orthorhombic chromium hafnium zirconium nitride (Cr3Hf2ZrN6) [Amm2] was studied in r²SCAN (remark: doubtful: it includes the strain energy of another functional's geometry), where its ΔH_f equals -1.39 eV per atom.
Within GGA-PBEsol, cuprite (Cu2O) (+4.5% strain along [110], no Poisson relaxation) is found to have an average nearest-neighbor distance of 1.867 Å, a shortest Cu–neighbor distance in the first coordination shell of 1.865 Å and a largest Cu–ligand distance in the first coordination shell of 1.871 Å.
Within RPBE, tetragonal In2PAs [P-4m2] (uniaxially strained by +4.5% along [001]) is found to have a total energy per atom referenced to zero strain of 9.007 meV per atom and a uniaxial normal stress (compression negative) of 2.418 GPa.
Within GW (G0W0@PBE), tetragonal ZrOS [P4/nmm] is found to have a calculated band-gap energy of 1.64 eV.